Simulation summary

Q: What does rev-vdW-DF2//r2SCAN+rVV10 give for imidazole adsorbed on clean Ru(0001) (1.01 nm² cell) (remark: this method missed its lab check on desorption)?
A: The molecular adsorption energy, E(surface + molecule) − E(surface) − E(molecule) is -1.70 eV.